{"formula": "TaMoN", "sg": "R3m", "case": "(11-20) surface, 4.4 Å film", "xc": "r2SCAN+SOC", "remark": "doubtful: it includes the strain energy of another functional's geometry", "surface energy [J/m2]": 2.69}
{"formula": "Y₆SbTe₃S₂ (010)", "sg": "C2/m, monoclinic", "case": "6.2 Å slab", "xc": "HSE06 hybrid DFT", "remark": "doubtful: it includes the strain energy of another functional's geometry", "surface energy [J/m2]": 0.91}
{"formula": "Mn₅Fe₂ (001)", "sg": "C2/c, monoclinic", "case": "9.4 Å slab", "xc": "PET-OMat-S (machine-learned potential)", "surface energy [J/m2]": 2.98}
{"formula": "Sr2ScNbO6", "sg": "P21/c", "case": "(010) surface, 8.5 Å film", "xc": "DFT (PBEsol)", "surface energy [J/m2]": 1.24}